Computed values

rev-vdW-DF2 predicts that an ordered monolayer of the thiol C8H18S (R-SH → RS* + H*, R = octyl, H* on a surface anion) on unmodified Cu$_{2}$O (111) surface (surface density 4.84 molecules per nm², 3 in each cell) (remark: this kind of calculation missed its lab check; such tilts were far too large; a non-stoichiometric surface may be more stable; the molecules pull a cation off the surface, and may etch it) has an average tail tilt angle from the surface normal of 33 °.
rev-vdW-DF2 gives an ordered monolayer of the phosphonic acid C10H6F17O3P (R-PO(OH)2 → RPO3H* + H*, R = 1H,1H,2H,2H-perfluorodecyl, H* on a surface anion) on clean monoclinic WO$_{3}$(001) (surface density 3.69 molecules per nm², 2 in each cell) (remark: this kind of calculation missed its lab check; such tilts were far too large; protons moved, so the layer isn't quite the equation's product) an average tail tilt angle from the surface normal of 14 °.
rev-vdW-DF2 gives an ordered monolayer of the alcohol C12H26O (R-OH → RO* + H*, R = dodecyl, H* on a surface anion) on clean alpha-Al$_{2}$O$_{3}$ (0001) (surface density 3.41 molecules per nm², 2 in each cell) (remark: this kind of calculation missed its lab check; such tilts were far too large) an average tail tilt angle from the surface normal of 54.5 °.
rev-vdW-DF2 predicts that an ordered monolayer of the amine C12H27N (R-NH2 → RNH2*, R = dodecyl) on bare monoclinic HfO2(-111) (4.58 molecules per nm², 2 per cell) (remark: this kind of calculation missed its lab check; such tilts were far too large) has an average tail tilt angle from the surface normal of 41 °.
rev-vdW-DF2 predicts that an ordered monolayer of the alkyne C8H6 (R-C≡CH → RCC* + ½ H2, R = phenyl) on Cu(111) (clean surface) (surface density 5.21 molecules per nm², 2 in each cell) (remark: this kind of calculation missed its lab check; such tilts were far too large) has an average tail tilt angle from the surface normal of 26 °.
rev-vdW-DF2 gives an ordered monolayer of the thiol C4H10S (R-SH → RS* + ½ H2, R = butyl) on W(110) (clean surface) (surface density 4.04 molecules per nm², 2 in each cell) (remark: this kind of calculation missed its lab check; such tilts were far too large) an average tail tilt angle from the surface normal of 50.5 °.